DFT results

## KNiO$_{3}$ (potassium nickel oxide) (space group #194)
r²SCAN results
largest atomic moment: 0.24 μB
magnetisation: 0.17 T
size of the spin polarisation at Fermi level: 100 %
lead of parallel spins over the best other order: 8 meV per magnetic atom

## CoMn4O4(PO4) (space group I-4m2)
r²SCAN results
density: 4.79 g/cm³
cohesive energy: 5.01 eV/atom
states at Fermi level: 0.12 per eV per atom

## LiUI$_{6}$ (lithium uranium iodide) (space group #5)
r2SCAN+rVV10 results
density: 5.27 g/cm³
energy above competing phases: 7 meV/atom
cohesive energy: 3.07 eV/atom

## CoFeVO$_{4}$ (cobalt iron vanadium oxide) (space group #74)
r²SCAN results
density: 5.26 g/cm³
energy above competing phases: -5 meV/atom
cohesive energy: 5.55 eV/atom

## GeP$_{2}$ (germanium diphosphide) (space group #36)
r²SCAN results
energy of formation: -0.01 eV per atom

## Sr$_{3}$Rh$_{3}$C$_{2}$ (strontium rhodium carbide) (space group #189), NM calculation
r²SCAN results
density: 6.07 g/cm³
cohesive energy: 4.61 eV/atom
states at Fermi level: 0.47 per eV per atom

## Pd-Sn compound PdSn$_{4}$ (space group #68)
GGA-PBE results
shear modulus: 21 GPa
Young's modulus: 57 GPa

## KSbTe2 (space group R-3m)
DD-r2SCANH with spin-orbit coupling results
calculated band gap: 1.10 eV

## NaMgSb (space group P4/nmm)
an optimally tuned hybrid with spin-orbit coupling results
calculated band gap: 1.68 eV

## LiV3O6 (space group P1)
r2SCAN+U results
largest atomic moment: 1.11 μB
magnetisation: 0.48 T
lead of parallel spins over the best other order: 28 meV per magnetic atom

## Pb$_{2}$CdF$_{6}$ (lead cadmium fluoride) (space group #189)
optB86b-vdW results
volume: 14.2 Å³ per atom

## Cs$_{2}$RbCaCl$_{5}$ (cesium rubidium calcium chloride) (space group #140)
r2SCAN+rVV10 results
energy of formation: -2.40 eV per atom